amorphous InGaZnO4, O atom (neighbours Ga at 1.78 Å (which has 3 O), Ga at 1.89 Å (6 O), Zn at 1.95 Å (4 O); 3.06 Å from the defect) at an O vacancy (charge +1; the missing O was bonded to 2 Ga and 1 Zn; nearest metals Ga at 1.7 Å, Ga at 1.8 Å, Zn at 2.0 Å, In at 3.7 Å and Zn at 3.8 Å) by r2SCAN meta-GGA (remark: not checked against measurements; a learned potential made the glass; this form is never the stable one in HSE06) → ¹⁷O a_iso -34.4 MHz, principal ¹⁷O hyperfine coupling constant of smallest magnitude -24.6 MHz, intermediate-magnitude principal component of the oxygen-17 hyperfine interaction -24.8 MHz, largest-magnitude ¹⁷O A-tensor principal component -53.9 MHz
amorphous oxide with a metal composition of In:Ga:Zn = 1:3:6, Zn atom (bonded to 3 O at 1.86 to 2.01 Å), non-defective cell, melt-quench realization 1 by HSE06 on r2SCAN geometries (remark: such values missed their lab check; a learned potential made the glass) → ⁶⁷Zn NQCC (C_Q) 45.8 MHz
dual cation-doped m-ZrO2 (P21/c) with Y on 6.25% and Si on 3.12% of cation sites and charge-compensating vacancies on 1.56% of O sites, zero stress, one Zr29Y2SiO63 special quasirandom structure (SQS) by DFT (PBEsol) (remark: not checked against measurements) → shortest edge length of the pseudo-cubic unit cell 5.151 angstrom, intermediate pseudocubic lattice parameter 5.198 angstrom, longest pseudocubic lattice constant 5.334 angstrom
product complex of the gas-phase protolysis Ir(acac)(CO)2 + HI → IrI(CO)2 + Hacac, singlet; Hacac: acetylacetone (enol), acac: acetylacetonate by ωB97M-V//ωB97X-D3(BJ) (remark: not checked against measurements) → enthalpy minus the summed enthalpies of the isolated reactants, all at 298 K -65.8 kJ mol⁻¹
the gas-phase dissociative ionization e⁻ + AlFI2 → AlI2 + F⁺ + 2 e⁻ by r2SCAN-D4//ωB97X-D3(BJ) (remark: not checked against measurements) → thermochemical threshold at 0 K 23.83 eV
tantalum-containing Σ = 13 (510)[001] symmetrical tilt boundary in body-centred cubic Mo, sitting substitutionally on Mo positions, solute excess counted as 3.95 solute atoms per nm² by r2SCAN + Landauer transport (remark: this method missed its lab check on pure metals' clean boundaries; may not be converged) → RA_doped − RA_clean 0.020 fΩ m², Sharvin-corrected specific resistance 0.608 fΩ m², ⟨R⟩, average electron reflection probability 42.9 %, Landauer–Büttiker conductance per unit area 0.7057 ×10¹⁵ S/m²
polar orthorhombic (Pca21) HfO2 with Sn on 18.8% of the cation sites, mechanically free, single SQS configuration Hf26Sn6O64, uniform polarization flip, spacer layers turn polar and polar layers turn into spacers by r2SCAN+rVV10 → mean anion shift relative to the cation sublattice 0.508 angstrom, effective charge of an anion over its travel -1.90 e
wurtzite GaN, Ga-on-N antisite defect, charge +2, spin 1, about C3v symmetry, nucleus: N with 4 Ga at 1.92 to 1.96 Å, 3.3 Å from the atom with the most spin, mean of 3 alike by HSE06 hybrid DFT → isotropic part of the nitrogen-14 hyperfine tensor 3.49 MHz, b(¹⁴N) in A∥ = a + 2b 1.04 MHz, quadrupolar coupling constant CQ for nitrogen-14 -0.47 MHz, EFG asymmetry parameter η 0.73, Voronoi spin population of the atom 0.036 electrons, spin-up minus spin-down s occupation in the atom's PAW sphere 0.003 electrons
clean Si(001)-(2×1) with a top layer of Ge, reaction SiH4(g) → SiH3* + H* (dissociative adsorption) at the two atoms of one dimer (bare Ge and bare Ge), 2.36 nm² surface cell by r2SCAN+rVV10 → d(Si–Ge) at the TS (bond formed) 2.72 angstrom, d(H–Ge) at the TS (bond formed) 1.67 angstrom, R(Si-H) in the transition-state geometry, bond broken 1.78 angstrom, lower bound on the magnitude of the imaginary frequency at the transition state 264 cm^-1
silver atom replacing tellurium in a free-standing 2H-MoTe2 monolayer by r2SCAN+rVV10 (remark: a lower bound, as the guest's own compounds aren't counted; not checked against measurements) → defect formation energy in the neutral charge state, Mo-rich limit, bulk fcc Ag as the Ag reservoir 2.39 eV, defect formation energy in the neutral charge state, Te-rich limit, bulk fcc Ag as the Ag reservoir 2.72 eV
the reaction Ti(NH2)Cl* → Ti(HCl)(NH)* on N/Ti-terminated TiN(100) by rev-vdW-DF2 (remark: this method puts whole depositions too far uphill) → surface reaction energy ΔE, each adsorbate in its own cell 3.04 eV
vacuum-separated Hf0.5Zr0.5O2 (011) slab containing 8 cation planes and constructed from the non-centrosymmetric orthorhombic structure (space group Pca2_1), polar axis c, Hf and Zr in alternate planes, at +1.5% biaxial strain, bare, faces named by its polarization as cut by r2SCAN+rVV10 (remark: not checked against measurements) → ΔE_bulk of the parent crystal at the same strain vs. the strain-free m-phase (P21/c) 55.8 meV per cation